two-atom system of uncharged In and Bi in free space, lowest of the calculated electronic states by scalar-relativistic r2SCAN → highest occupied one-electron energy level at an internuclear separation of 0.9 Å -1.83 eV, highest occupied one-electron energy level at an internuclear separation of 1 Å -3.21 eV, highest occupied one-electron energy level at an internuclear separation of 1.1 Å -5.78 eV, highest occupied one-electron energy level at an internuclear separation of 1.2 Å -6.86 eV, highest occupied one-electron energy level at an internuclear separation of 1.3 Å -6.66 eV, highest occupied one-electron energy level at an internuclear separation of 1.4 Å -6.34 eV
dimerized (100) face of Si$_{0.5}$Ge$_{0.5}$ (2×1 reconstruction, every dimer atom singly H-terminated), reaction Ge2H6 → GeH3* + GeH3* (opening one of the surface's Si-Ge bonds), 1.22 nm² supercell by r2SCAN+rVV10 (remark: one random arrangement of the alloy) → Ge-Ge separation at the saddle point (bond formed in the reaction) 3.31 Å, Ge–Si separation at the saddle point for the bond that forms 2.67 Å, transition-state distance of the cleaved Ge-Ge bond 3.04 Å, d$_{TS}$(Ge–Si) of the bond cleaved in the reaction 2.73 Å, lower bound on the imaginary frequency of the transition state 54 cm⁻¹